First-principles data

Within HSE06, hexagonal AuInTi [P63/mmc] (remark: without LO-TO splitting) is found to have a highest Γ-point phonon frequency of 200 cm-1.
zinc-blende GaSb [F-43m] (-1% biaxial strain in the (001) plane) was studied in PET-OMat-S (machine-learned potential), where its strain energy equals 1.588 meV atom⁻¹ and its direction-averaged in-plane stress σ_ip (positive for tension) equals -0.835 GPa.
monoclinic O4PtSi [P2/m] was studied in PBEsol (remark: without LO-TO splitting), where its highest Γ-point phonon frequency equals 847 cm-1.
Within PBEsol+SOC, AuIn2 [Fm-3m] (+1.5% uniaxial strain along [110]) is found to have a DOS near E_F (about ±0.2 eV) of 0.352 states/eV per atom and an average v_F of 11.05 10⁵ m/s.
AuAsO2 [P21/m] (-1.6% biaxial strain in the (001) plane) was studied in r2SCAN (remark: doubtful: this method may have relaxed the cell to another structure than the given one), where its theoretical band-gap energy equals 1.32 eV.
IrRhAgGa [F-43m] was studied in HSE06, where its average volume per atom equals 14.6 Å³/atom.
Within PBEsol+SOC, cubic PRhZr [F-43m] is found to have a softest optical mode frequency at q = 0 (negative if unstable) of 240.2 cm-1.
orthorhombic ordered MoTa0.5Nb0.5C2 [Pmm2] was studied in HSE06, where its theoretical band-gap energy equals 0.00 eV.